Computed values

According to r2SCAN meta-GGA, monoclinic Pd4Ti2ZrAs4 [Pm] has a states at the Fermi level of 0.15 per eV per atom.